First-principles data

InCd$_2$AgS$_4$ in #8, 300 K; r2SCAN+rVV10; lattice thermal conductivity κ$_L$ of an individual 100 nm crystallite along the a axis: 0.79 W/m·K; intragrain lattice thermal conductivity along b for a grain size of 100 nm: 1.3 W/m·K; κ$_L$ along c in a single 100 nm grain: 0.77 W/m·K
Fe$_2$K$_4$O$_5$ in #14, 300 K; r2SCAN+U; lattice thermal conductivity κ$_L$ of an individual 100 nm crystallite along the a axis: 1.5 W/m·K; intragrain lattice thermal conductivity along b for a grain size of 100 nm: 1.8 W/m·K; κ$_L$ along c in a single 100 nm grain: 1.6 W/m·K
Mn5O9F in P1, at 600 K; r2SCAN+U+rVV10; lattice thermal conductivity κ$_L$ of an individual 100 nm crystallite along the a axis: 3.0 W/m·K; intragrain lattice thermal conductivity along b for a grain size of 100 nm: 17 W/m·K; κ$_L$ along c in a single 100 nm grain: 16 W/m·K
cristobalite-type BPO4 in I-4, at 300 K; r²SCAN; lattice thermal conductivity κ$_L$ of an individual 100 nm crystallite along the a axis: 32 W/m·K; intragrain lattice thermal conductivity along b for a grain size of 100 nm: 32 W/m·K; κ$_L$ along c in a single 100 nm grain: 26 W/m·K
Al$_2$Cs$_2$Sb$_2$O$_7$ in #164, 600 K; r²SCAN; lattice thermal conductivity κ$_L$ of an individual 100 nm crystallite along the a axis: 1.5 W/m·K; intragrain lattice thermal conductivity along b for a grain size of 100 nm: 1.5 W/m·K; κ$_L$ along c in a single 100 nm grain: 0.60 W/m·K
WYB$_4$ in #55, 300 K; r²SCAN; lattice thermal conductivity κ$_L$ of an individual 100 nm crystallite along the a axis: 13 W/m·K; intragrain lattice thermal conductivity along b for a grain size of 100 nm: 11 W/m·K; κ$_L$ along c in a single 100 nm grain: 16 W/m·K
Mn$_6$SbO$_{12}$ in #148, 600 K; r2SCAN+U (remark: metallic, and in good metals electrons carry most of the heat; the lattice part leaves out scattering by electrons, so may be too high); lattice thermal conductivity κ$_L$ of an individual 100 nm crystallite along the a axis: 2.0 W/m·K; intragrain lattice thermal conductivity along b for a grain size of 100 nm: 2.0 W/m·K; κ$_L$ along c in a single 100 nm grain: 1.6 W/m·K
CrAsTe in #29, 300 K; r²SCAN; lattice thermal conductivity κ$_L$ of an individual 100 nm crystallite along the a axis: 6.5 W/m·K; intragrain lattice thermal conductivity along b for a grain size of 100 nm: 6.0 W/m·K; κ$_L$ along c in a single 100 nm grain: 6.8 W/m·K
Zn$_2$Ge$_2$As$_3$P in #5, 300 K; r²SCAN; lattice thermal conductivity κ$_L$ of an individual 100 nm crystallite along the a axis: 7.0 W/m·K; intragrain lattice thermal conductivity along b for a grain size of 100 nm: 7.7 W/m·K; κ$_L$ along c in a single 100 nm grain: 7.5 W/m·K
AlGaMgTe$_2$Se$_2$ in #1, 300 K; r2SCAN+rVV10; lattice thermal conductivity κ$_L$ of an individual 100 nm crystallite along the a axis: 2.7 W/m·K; intragrain lattice thermal conductivity along b for a grain size of 100 nm: 2.8 W/m·K; κ$_L$ along c in a single 100 nm grain: 3.6 W/m·K
GaS in C2/m, at 300 K; r2SCAN+rVV10; lattice thermal conductivity κ$_L$ of an individual 100 nm crystallite along the a axis: 2.2 W/m·K; intragrain lattice thermal conductivity along b for a grain size of 100 nm: 14 W/m·K; κ$_L$ along c in a single 100 nm grain: 3.1 W/m·K
KCoO2 in P4/nmm, at 300 K; r2SCAN+U; lattice thermal conductivity κ$_L$ of an individual 100 nm crystallite along the a axis: 7.8 W/m·K; intragrain lattice thermal conductivity along b for a grain size of 100 nm: 7.8 W/m·K; κ$_L$ along c in a single 100 nm grain: 3.5 W/m·K
IrCrYO$_6$ in #163, 600 K; r2SCAN+U; lattice thermal conductivity κ$_L$ of an individual 100 nm crystallite along the a axis: 3.2 W/m·K; intragrain lattice thermal conductivity along b for a grain size of 100 nm: 3.2 W/m·K; κ$_L$ along c in a single 100 nm grain: 2.6 W/m·K
Pd$_2$NiAgO$_6$ in #12, 300 K; r2SCAN+U; lattice thermal conductivity κ$_L$ of an individual 100 nm crystallite along the a axis: 7.5 W/m·K; intragrain lattice thermal conductivity along b for a grain size of 100 nm: 7.7 W/m·K; κ$_L$ along c in a single 100 nm grain: 1.6 W/m·K
Sc$_2$SeO$_6$ in #150, 600 K; r²SCAN; lattice thermal conductivity κ$_L$ of an individual 100 nm crystallite along the a axis: 2.4 W/m·K; intragrain lattice thermal conductivity along b for a grain size of 100 nm: 2.4 W/m·K; κ$_L$ along c in a single 100 nm grain: 3.0 W/m·K
langasite-type Ba$_3$Zn$_3$TeO$_{14}$P$_2$, 300 K; r²SCAN; lattice thermal conductivity κ$_L$ of an individual 100 nm crystallite along the a axis: 0.97 W/m·K; intragrain lattice thermal conductivity along b for a grain size of 100 nm: 0.97 W/m·K; κ$_L$ along c in a single 100 nm grain: 1.8 W/m·K
IrCoLaO$_6$ in #149, 300 K; r2SCAN+U; lattice thermal conductivity κ$_L$ of an individual 100 nm crystallite along the a axis: 4.3 W/m·K; intragrain lattice thermal conductivity along b for a grain size of 100 nm: 4.3 W/m·K; κ$_L$ along c in a single 100 nm grain: 3.8 W/m·K
NiBi$_2$O$_6$ in #136, 300 K; r2SCAN+U; lattice thermal conductivity κ$_L$ of an individual 100 nm crystallite along the a axis: 7.0 W/m·K; intragrain lattice thermal conductivity along b for a grain size of 100 nm: 7.0 W/m·K; κ$_L$ along c in a single 100 nm grain: 6.1 W/m·K
InAsSe in #62, 600 K; r2SCAN+rVV10; lattice thermal conductivity κ$_L$ of an individual 100 nm crystallite along the a axis: 1.3 W/m·K; intragrain lattice thermal conductivity along b for a grain size of 100 nm: 3.6 W/m·K; κ$_L$ along c in a single 100 nm grain: 0.35 W/m·K
HgTlAsS$_3$ in #64, 300 K; r2SCAN+rVV10; lattice thermal conductivity κ$_L$ of an individual 100 nm crystallite along the a axis: 0.45 W/m·K; intragrain lattice thermal conductivity along b for a grain size of 100 nm: 0.54 W/m·K; κ$_L$ along c in a single 100 nm grain: 0.29 W/m·K
MoHoB$_4$ in #55, 300 K; r²SCAN; lattice thermal conductivity κ$_L$ of an individual 100 nm crystallite along the a axis: 10 W/m·K; intragrain lattice thermal conductivity along b for a grain size of 100 nm: 8.4 W/m·K; κ$_L$ along c in a single 100 nm grain: 12 W/m·K
Ca$_2$Sr$_2$Sb$_2$O in #139, 300 K; r2SCAN+rVV10; lattice thermal conductivity κ$_L$ of an individual 100 nm crystallite along the a axis: 4.1 W/m·K; intragrain lattice thermal conductivity along b for a grain size of 100 nm: 4.1 W/m·K; κ$_L$ along c in a single 100 nm grain: 1.2 W/m·K
MnMgB$_2$O$_5$ in #2, 600 K; r2SCAN+U; lattice thermal conductivity κ$_L$ of an individual 100 nm crystallite along the a axis: 2.9 W/m·K; intragrain lattice thermal conductivity along b for a grain size of 100 nm: 2.5 W/m·K; κ$_L$ along c in a single 100 nm grain: 2.2 W/m·K
NaIO$_3$ in #62, 300 K; r²SCAN; lattice thermal conductivity κ$_L$ of an individual 100 nm crystallite along the a axis: 1.3 W/m·K; intragrain lattice thermal conductivity along b for a grain size of 100 nm: 1.6 W/m·K; κ$_L$ along c in a single 100 nm grain: 1.3 W/m·K